r²SCAN on HSE06 geometries run on monoclinic ZrO2, Mo_Zr, charge -1, spin 3/2, about C1 symmetry, nucleus: Zr with 7 O at 2.06 to 2.27 Å, 3.18 Å from the atom with the most spin (remark: not checked against measurements) finished: quadrupole interaction constant eQV_zz/h for zirconium-91 = -21.6 MHz